DFT results

| Compound | Symmetry | System | Functional | Remark | Result |
|---|---|---|---|---|---|
| InVO2 | C2/m, monoclinic | - | r²SCAN | - | average volume per atom 13.0 Å3/atom |
| Ti4NbGe3 | P-31m, trigonal | - | r²SCAN | - | formation energy from the elements -0.71 eV atom⁻¹ |
| Mn2Fe3Ge | I41/amd, tetragonal | - | r²SCAN | - | bulk modulus B0 131 GPa |
| Cs16IF15 | Fm-3m | (110) surface | r²SCAN | perhaps lowered by a distortion | E_surf 0.07 J/m2 |